Formula; Space group; Method; Remark; Bulk Sharvin conductance per unit area in the [0001] direction at 300 K [×10¹⁵ S/m²]
Al3Pt2; No. 164; RPBE on rescaled r²SCAN geometries; not checked against measurements; 0.323